Simulation summary

According to r2SCAN, K2MgMo2O8·2H2O [P-1] has a net spin moment of 0.0 μ_B/atom.
At the r2SCAN level, Sr3LaN6 [R3c] (remark: the magnetic order is undecided) shows a net spin moment of 0.3 μ_B/atom.
According to PBE, LiTaIrIn [F-43m] has a net spin moment of 0.0 μ_B/atom.
According to r²SCAN+rVV10, SnIF [P4/nmm] has a net spin moment of 0.0 μ_B/atom.
According to HSE06+D3, MgMn2P2 [P-3m1] has a net spin moment of 0.0 μ_B/atom.
According to PBE, Dy3InN [Pm-3m] (remark: 4f moments left out) has a net spin moment of 0.0 μ_B/atom.
At the r²SCAN+rVV10 level, CuHgSbSe2S [Cmc2_1] shows a net spin moment of 0.0 μ_B/atom.
According to r2SCAN, LiMn3Pt [P2_12_12_1] has a net spin moment of 0.0 μ_B/atom.
According to r²SCAN+rVV10, KAgC2 [P4/mmm] has a net spin moment of 0.0 μ_B/atom.
At the r²SCAN+D4 level, YNbN2I2 [P2_1/m] shows a net spin moment of 0.0 μ_B/atom.
At the r2SCAN level, CeFe2Rh13 [R-3m] shows a net spin moment of 0.0 μ_B/atom.
According to r2SCAN, NbTl7Se2 [P-6m2] has a net spin moment of 0.0 μ_B/atom.
According to r2SCAN, SrPd2Cd [Pnma] has a net spin moment of 0.0 μ_B/atom.
At the r²SCAN+rVV10 level, CaOsN2 [R-3m] (remark: the magnetic order is undecided) shows a net spin moment of 0.0 μ_B/atom.
According to r²SCAN+U, CsKCo2O5 [R-3m] has a net spin moment of 0.0 μ_B/atom.
At the PBE level, Eu2In [Pnma] shows a net spin moment of 0.0 μ_B/atom. In experiments on it, the saturation moment per atom is 4.8 μB (Co2Si type, 5 K).
According to HSE06, RaTiF6 [Fm-3m] has a net spin moment of 0.0 μ_B/atom.
According to HSE06, Ag2SnTe3 [Cmc2_1] has a net spin moment of 0.0 μ_B/atom.
At the r²SCAN+D4 level, tetragonal bismuth chloride oxide shows a net spin moment of 0.0 μ_B/atom.
At the r2SCAN level, LaAgSb2 [P4/nmm] shows a net spin moment of 0.0 μ_B/atom.
At the r²SCAN+U level, Cu2Mg3Co5O10 [P-1] shows a net spin moment of 0.7 μ_B/atom.
At the r2SCAN level, Sr2RuH4 [I4/mmm] shows a net spin moment of 0.0 μ_B/atom.
According to r2SCAN, K2CuMnF6 [I4/mmm] has a net spin moment of 0.4 μ_B/atom.
At the PBE level, MgMnN2 [Fd-3m] shows a net spin moment of 0.0 μ_B/atom.
At the r²SCAN+rVV10 level, lithium metavanadate [P2_1/m] shows a net spin moment of 0.0 μ_B/atom.
At the r2SCAN level, TmMgSn [I4/mmm] (remark: 4f moments left out) shows a net spin moment of 0.0 μ_B/atom.
At the r2SCAN level, Ca2CoAlO5 [C2] (remark: the magnetic order is undecided) shows a net spin moment of 0.2 μ_B/atom.
At the PBE level, AgLa2FeO6 [P2_1/c] shows a net spin moment of 0.0 μ_B/atom.
According to HSE06, Hf5Ge3O16 [P3_1] has a net spin moment of 0.0 μ_B/atom.
According to r²SCAN+rVV10, Sr2GeO3Se [Cmc21] has a net spin moment of 0.0 μ_B/atom.
According to r2SCAN, Hf2Zr3GaAl3 [P63/mcm] has a net spin moment of 0.1 μ_B/atom.
According to r2SCAN, Na2LiSn [P6_3/mmc] (remark: the magnetic order is undecided) has a net spin moment of 0.1 μ_B/atom.